Simulation summary

Task: estimate the r2SCAN result for Sr3Mg11 (space group Immm).
Answer: shortest Mg–Mg distance 2.96 Å and distance between the nearest strontium and magnesium atoms 3.58 Å

Q: What does r2SCAN give for LaAu4InAl2 (space group R-3m)?
A: The distance between the nearest gold and aluminum atoms is 2.62 Å, the distance between the nearest gold and indium atoms is 2.92 Å and the distance between the nearest lanthanum and gold atoms is 3.18 Å.

Task: estimate the r2SCAN result for LaGeN2 (space group C2/c).
Answer: distance between the nearest germanium and nitrogen atoms 1.86 Å and distance between the nearest lanthanum and nitrogen atoms 2.36 Å

Q: What does r2SCAN give for Hf2RhPt (space group Pmc21)?
A: The distance between the nearest hafnium and rhodium atoms is 2.61 Å and the distance between the nearest hafnium and platinum atoms is 2.73 Å.

Task: estimate the r2SCAN result for Y2ZrCo2 (space group P4/mbm).
Answer: shortest Co–Co distance 2.19 Å, distance between the nearest zirconium and cobalt atoms 2.69 Å and distance between the nearest yttrium and cobalt atoms 3.01 Å

Task: estimate the r2SCAN+rVV10 result for Na2EuMgSb2 (space group Pmc21).
Answer: distance between the nearest magnesium and antimony atoms 2.84 Å, distance between the nearest sodium and antimony atoms 3.07 Å and distance between the nearest europium and antimony atoms 3.22 Å

Task: estimate the r2SCAN+U result for Tl2Ni3F8 (space group C2/m).
Answer: distance between the nearest nickel and fluorine atoms 1.99 Å and distance between the nearest thallium and fluorine atoms 2.55 Å

Q: What does r2SCAN+U give for BaPuBr6 (space group R-3)?
A: The distance between the nearest plutonium and bromine atoms is 2.77 Å and the distance between the nearest barium and bromine atoms is 3.25 Å.

Q: What does r2SCAN give for ZrOSe (space group P4/nmm)?
A: The distance between the nearest zirconium and oxygen atoms is 2.21 Å and the distance between the nearest zirconium and selenium atoms is 2.88 Å.

Q: What does r2SCAN give for Ti4Rh5Pt4 (space group I4/m)?
A: The distance between the nearest titanium and rhodium atoms is 2.58 Å and the distance between the nearest titanium and platinum atoms is 2.66 Å.

Task: estimate the r2SCAN result for PbHg2F8 (space group I-42m).
Answer: distance between the nearest lead and fluorine atoms 2.09 Å and distance between the nearest mercury and fluorine atoms 2.23 Å

Q: What does r2SCAN give for Zr2IrSi (space group P2_1/m)?
A: The distance between the nearest iridium and silicon atoms is 2.52 Å and the distance between the nearest zirconium and iridium atoms is 2.75 Å.